Calculated properties

Within r²SCAN, NbMoSi (niobium molybdenum silicide) (P$\bar{6}$2m, no. 189) is found to have a formation energy of -0.59 eV per atom.
Within r²SCAN, CaMgCu (P-62m) is found to have a unscreened plasma energy of free electrons of 4.73 eV, a least unscreened plasma energy over polarisations of 4.54 eV, a lowest plasmon of 10.55 eV, a plasmonic quality −ε1/ε2 at 633 nm of 2.0, a sunlight absorbed by an opaque piece of 22 % and a daylight through a 10 nm film of 45 %.
Within r²SCAN, intermetallic Ta$_{2}$Ru$_{3}$In (P4/mmm, no. 123) is found to have an interband ε2 (3 eV) of 24 and an interband ε2 (5 eV) of 14.
B$_{6}$Ni$_{21}$Sb$_{2}$ (Fm$\bar{3}$m, no. 225) was studied in r²SCAN, where its states at the Fermi level per eV per atom of its element (Ni 3d) equals 0.69, its states at the Fermi level per eV per atom of its element (B 2p) equals 0.20, its states at the Fermi level per eV per atom of its element (Sb 5s) equals 0.14 and its states at the Fermi level per eV per atom of its element (Sb 5p) equals 0.24.